{"formula": "sixfold-coordinated site on ScF3(100)", "case": "reaction ScBr* + F* + SiBr4(g) → ScBr2* + SiFBr3(g) at a top Sc atom (originally bonded to 6 F), A = 1.62 nm² per surface cell", "xc": "RPBE//r2SCAN+rVV10", "remark": "not checked against measurements", "ΔE_uptake of the ligand [eV]": 0.19}